Computed values

We ran r2SCAN+rVV10 on MoOCl4 adsorbed on OH-terminated amorphous HfO2 (6.7 OH nm⁻²) (coverage 0.84 × 10¹⁴ cm⁻², molecular state) (remark: one small patch, and a learned potential made the glass; at best metastable, as a reacted form is lower in r2SCAN+rVV10; a bond of the surface opens) and found that its shortest adsorbate–surface Cl–Hf distance is 2.86 Å, its shortest adsorbate–surface Mo–O distance is 1.84 Å, its smallest H-acceptor separation among surface-donated O-H···Cl hydrogen bonds is 1.96 Å, its largest Mo-Cl bond length change upon adsorption is 0.328 Å and its largest Mo-O bond length change upon adsorption is 0.027 Å.